{"formula": "CsPaS3", "sg": "Pm-3m", "case": "temperature: 300", "xc": "Boltzmann equation in PET-OMat (on a structure that the potential relaxed and DFT didn't)", "free path beyond which half of the heat is carried at 300 K by the Boltzmann equation in a learned potential [nm]": 14.1}